[r2SCAN+rVV10] isolated Ru(ads) on biaxially strained Cu(111) (ε = −1.5%, compressive): distance to the nearest Cu atom (at its lowest site) = 2.44 Å, height above the clean surface's outermost atom (at its lowest site) = 1.90 Å, Bader charge (at its lowest site) = 0.12 e, magnitude of its Hirshfeld spin moment (at its lowest site) = 2.61 μB, energy in the hcp hollow less that in the fcc hollow = 0.010 eV